First-principles data

formula; space group; system; method; result
paramontroseite VO₂; -; vanadium-site manganese, 25% Mn substitution; PBEsol+SOC; "DOS within ~0.4 eV of EF 0.567 states/eV per atom; net spin magnetisation per cell 5.888 μ_B; largest single-site spin moment (m_max) 2.838 μ_B; maximum absolute site-resolved orbital moment m_orb 0.025 μ_B"
tetragonal Fe₃RuTi₄; P4/mmm, no. 123; -; r²SCAN; DOS within ~0.2 eV of EF 0.223 states/eV per atom